Task: estimate the PET-OMAD-S (machine-learned potential) result for CaLa$_{2}$Pd (Pnma, #62).
Answer: lowest optical phonon frequency at Γ (imaginary shown as negative) 38.18 1/cm

Task: estimate the DFT (PBEsol) result for Fe$_{2}$NiAs (I-4, #82).
Answer: lowest optical phonon frequency at Γ (imaginary shown as negative) 64.18 1/cm

Task: estimate the PET-MAD-S 1.6 (machine-learned potential) result for Zr4SnC2Se (P-6m2).
Answer: lowest optical phonon frequency at Γ (imaginary shown as negative) 52.38 1/cm

Q: What does DFT (PBEsol) give for Mg$_{2}$Zn$_{3}$S$_{2}$Te$_{3}$ (R3m, #160)?
A: The lowest optical phonon frequency at Γ (imaginary shown as negative) is 24.86 1/cm.

Q: What does DFT (PBEsol) give for CdSbP (C2, #5)?
A: The lowest optical phonon frequency at Γ (imaginary shown as negative) is 45.27 1/cm.

Q: What does SevenNet-0 (machine-learned potential) give for Ba2RhNi2 (R-3m)?
A: The lowest optical phonon frequency at Γ (imaginary shown as negative) is 37.27 1/cm.

Q: What does DFT (PBEsol) give for Rb2NbBr2I4 (C2/m)?
A: The lowest optical phonon frequency at Γ (imaginary shown as negative) is 23.00 1/cm.

Task: estimate the DFT (PBEsol) result for TiHf$_{2}$NbC$_{4}$ (R3m, #160).
Answer: lowest optical phonon frequency at Γ (imaginary shown as negative) 110.5 1/cm

Q: What does SevenNet-l3i5 (machine-learned potential) give for SrPd$_{2}$InSn (P4/nmm, #129)?
A: The lowest optical phonon frequency at Γ (imaginary shown as negative) is 17.51 1/cm.

Task: estimate the DFT (PBEsol) result for CoAuCuSn$_{3}$ (P-3m1, #164).
Answer: lowest optical phonon frequency at Γ (imaginary shown as negative) 46.51 1/cm

Q: What does SevenNet-l3i5 (machine-learned potential) give for Ba2NiB2O6 (C2/m)?
A: The lowest optical phonon frequency at Γ (imaginary shown as negative) is 74.22 1/cm.

Q: What does DFT (PBEsol) give for TlCoBiCl$_{6}$ (P312, #149)?
A: The lowest optical phonon frequency at Γ (imaginary shown as negative) is 20.83 1/cm.

Q: What does SevenNet-l3i5 (machine-learned potential) give for Rh$_{3}$Ni$_{4}$ (I4/mmm, #139)?
A: The lowest optical phonon frequency at Γ (imaginary shown as negative) is 82.16 1/cm.

Q: What does DFT (PBEsol) give for Sc2GeN (P63/mmc)?
A: The lowest optical phonon frequency at Γ (imaginary shown as negative) is 90.21 1/cm.

Task: estimate the PET-OMat-S (machine-learned potential) result for Ta$_{4}$Pd (Fmmm, #69).
Answer: lowest optical phonon frequency at Γ (imaginary shown as negative) 42.98 1/cm

Q: What does DFT (PBEsol) give for La$_{3}$GaO (P4/mmm, #123)?
A: The lowest optical phonon frequency at Γ (imaginary shown as negative) is 76.30 1/cm.

Task: estimate the MACE-MPA-0 (machine-learned potential) result for LaAg$_{8}$Te$_{6}$ (R-3, #148).
Answer: lowest optical phonon frequency at Γ (imaginary shown as negative) 18.58 1/cm

Q: What does PET-MAD-S 1.6 (machine-learned potential) give for Sr3InAlSi2 (Imm2)?
A: The lowest optical phonon frequency at Γ (imaginary shown as negative) is 72.71 1/cm.

Task: estimate the DFT (PBEsol) result for Pt$_{4}$Cu$_{3}$Al$_{3}$ (P3m1, #156).
Answer: lowest optical phonon frequency at Γ (imaginary shown as negative) 41.08 1/cm

Task: estimate the DFT (PBEsol) result for La8AgGa2 (C2/m).
Answer: lowest optical phonon frequency at Γ (imaginary shown as negative) 24.59 1/cm

Task: estimate the MACE-MPA-0 (machine-learned potential) result for Ca$_{2}$CuFeO$_{3}$Se (P4/nmm, #129).
Answer: lowest optical phonon frequency at Γ (imaginary shown as negative) -79.68 1/cm

Task: estimate the PET-MAD-S 1.6 (machine-learned potential) result for Ru$_{2}$Rh$_{3}$Pt$_{4}$ (C2/m, #12).
Answer: lowest optical phonon frequency at Γ (imaginary shown as negative) 105.5 1/cm

Task: estimate the PET-OMAD-S (machine-learned potential) result for MgPdAu$_{6}$ (I4/mmm, #139).
Answer: lowest optical phonon frequency at Γ (imaginary shown as negative) 56.94 1/cm

Q: What does DFT (PBEsol) give for Cu$_{2}$SiS$_{2}$Se (Imm2, #44)?
A: The lowest optical phonon frequency at Γ (imaginary shown as negative) is 66.64 1/cm.